DFT results

At the r²SCAN level, the (001) surface of TiW2 (I4/mmm) (4.7 Å film) shows an average nearest-neighbour interatomic distance of 2.568 Å, a film thickness measured between the outermost atomic centers of 2.563 Å and a closest atom–atom distance of 2.563 Å.
At the GGA-PBEsol level, the ordered CoGa0.8Al0.2 (110) surface (P4/mmm, #123) (8.0 Å slab) shows an average nearest-neighbour interatomic distance of 2.414 Å, a film thickness measured between the outermost atomic centers of 6.399 Å and a closest atom–atom distance of 2.366 Å.
At the HSE level, the (001) surface of CsAuTeSe2 (C2/c) (10.9 Å film) shows an average nearest-neighbour interatomic distance of 2.685 Å, a film thickness measured between the outermost atomic centers of 10.56 Å and a closest atom–atom distance of 2.411 Å.
At the GGA-PBEsol level, a (100) film of HfNbAg (about 8 Å thick, with Li for the outermost Ag) shows an average nearest-neighbour interatomic distance of 2.799 Å, an out-of-plane distance between the outermost atoms of 7.530 Å and a distance from a substituent to the closest unsubstituted atom of the slab of 2.871 Å.